| compound | space group | case | method | result |
|---|---|---|---|---|
| Ga₆N₅P | P3m1 | - | DFT (PBEsol) | E_f -0.42 eV atom⁻¹ |
| Cd₂SnGeAs₄ | P1 | - | PET-OMat-S (machine-learned potential) | E_f -0.06 eV atom⁻¹ |
| Mg₃CuO₄ | Pm3̄m | - | r2SCAN meta-GGA | ρ 4.517 g cm⁻³; mean nearest-neighbour distance 2.096 angstrom; length of lattice vector a 4.193 angstrom; average Cu-site bond length (6 nearest neighbors) 2.096 angstrom |
| BaPbZr₂O₆ | P4/mmm | - | DFT (PBEsol) | calculated bandgap energy 3.29 eV |
| wurtzite GaAs | - | biaxially strained by -1.2% in the (0001) plane | Tersoff (force field) | min. optical phonon freq. at Γ (imag. as negative) 92.11 cm⁻¹ |
| Mg₄ZrSnO₈ | F4̄3m | - | DFT (PBEsol) | electron effective mass m* 0.32 m₀ |
| RuGe | Pm3̄m | - | DFT-LDA | bulk modulus 250 GPa |
| L12 ScPt₃ | Pm3̄m | - | DFT (PBE) | bulk modulus 198 GPa |
| BaMnO₃ | P6₃mc | opposite spins on successive (0001) layers | DFT (PBEsol) | magnetization M 0.00 μB per atom |
| WTaSe₃Te | P3m1 | biaxially strained by -2.4% in the (0001) plane | rev-vdW-DF2 | relative change in the (0001) interplanar spacing 1.034 % |
| δ-Pd₂Al₃ | P3̄m1 | biaxially strained by -1.5% in the (112̄0) plane | PET-OMat-S (machine-learned potential) | strain energy per atom 5.663 meV/atom; ⟨σ∥⟩ (tension positive) -3.803 GPa |
| Sc₅GaN₆ | P6̄m2 | - | PET-OMAD-S (machine-learned potential) | min. optical phonon freq. at Γ (imag. as negative) 125.6 cm⁻¹ |